Simulation summary

At the DFT-r2SCAN level, Mn2Gd3C6 (P63/m) shows an elastic shear modulus of 63.3 GPa, a Young's modulus of elasticity of 164 GPa, a lateral contraction ratio ν of 0.29, a ρ_calc of 7.47 g/cm^3, a K of 132 GPa and a universal anisotropy index (5G_V/G_R + K_V/K_R − 6) of 0.56.
At the DFT-r2SCAN level, CoNbP2 (Pnma) shows a reflectivity (450 nm) of 44 %, a reflectivity (550 nm) of 48 %, a reflectivity (633 nm) of 46 % and a reflectivity (650 nm) of 46 %.
At the DFT-r2SCAN level, Cu3Ti4O12 (Im-3) shows a d ln M/d ln V of 0.38 and a K of 230 GPa.
According to DFT-r2SCAN, AgAsO4 (C2/c) has an elastic stiffness constant C11 of 74.0 GPa, an elastic stiffness constant C12 of 18.0 GPa, an elastic stiffness constant C13 of 27.9 GPa, an elastic stiffness constant C22 of 26.9 GPa, an elastic stiffness constant C23 of 20.1 GPa and an elastic stiffness constant C33 of 58.0 GPa.
According to r2SCAN+rVV10, PbBa5S6 (C2/m) has a formation enthalpy of -2.1 eV per atom.
According to DFT-HSE06, Cs3Li2GaMo4O16 (I-42d) has a calculated E_g (direct) of 5.74 eV and a calculated E_gap with SO coupling of 5.73 eV.
According to DFT-r2SCAN, IrCo2Sb6 (P-31m) has a ρλ along the worst axis of 23.7 ×10⁻¹⁶ Ω m².
According to DFT-r2SCAN, copper disulfide (R-3m) has a d_NN(S–S) of 2.03 Å and a d_NN(Cu–S) of 2.43 Å.